DFT results

- PbSbAsO6 (P312, trigonal), +2% isotropic strain within the (0001) plane: PBE volume 14.6 Å³/atom
- Cs4ZrSnI12 (cesium zirconium tin iodide) (R-3m, rhombohedral), +1.5% isotropic strain within the (11-20) plane: PET-MAD-S 1.6+D3(BJ) (machine-learned potential) volume 43.9 Å³/atom